DFT results

| crystal | space group | experiment | theory | formation energy from the elements [eV atom⁻¹] |
|---|---|---|---|---|
| InF3 | R-3c | formation enthalpy = -1189.9 kJ/mol (298 K) | HSE06+D3 | -2.65 |
| NaSb | P21/c | formation enthalpy = -66.2 kJ/mol | PBE0 | -0.41 |